Computed values

With vdW-DF2, we obtain for a (11-20)-oriented surface of ferroelectric lithium niobate (10.4 Å film) (remark: doubtful: it includes the strain energy of another functional's geometry) a surface energy of 1.1 J/m².